Calculated properties

fcc Al symmetric tilt Σ5 (310)/[001] GB with Zr solute, solute at the Al site with the most free volume, 1 atom per 1.01 nm² by DFT-r2SCAN (remark: this method missed its lab check; may depend on the cell's size) -> E_seg relative to a substitutional site in bulk Al (negative if bound) -0.72 eV